Computed values

ZrPdSn (Pnma)
functional: r2SCAN meta-GGA
formation energy from the elements: -0.72 eV atom⁻¹

La2SnTe (I41/amd), (105) surface
functional: r2SCAN meta-GGA
work function φ: 3.36 eV

CuCrAs2S6 (C2)
functional: HSE06 hybrid DFT
calculated minimum direct band gap: 1.83 eV

Ta11MoSi24 (C2)
functional: r2SCAN meta-GGA
formation energy from the elements: -0.45 eV atom⁻¹

AgCuAl2O4 (P-6m2)
functional: r2SCAN+rVV10
mean atomic volume: 10.4 Å³ per atom

Ag3BiTe3 (R-3)
functional: r2SCAN meta-GGA
calculated electronic band gap: 1.00 eV

NbWS4 (Pm)
functional: r2SCAN+D4
IP of the freestanding monolayer: 6.07 eV
work function difference ΔΦ between the two faces of a free-standing layer: 0.00 eV
calculated band gap increase from bulk to freestanding monolayer: 0.00 eV
net magnetic moment per unit area of a freestanding monolayer: 0 μB per nm²
E_exf: 21.3 meV Å⁻²

Ba3AlP3 (Cmce)
functional: HSE06 hybrid DFT
calculated minimum direct band gap: 1.39 eV
calculated band-gap energy (incl. SOC): 1.34 eV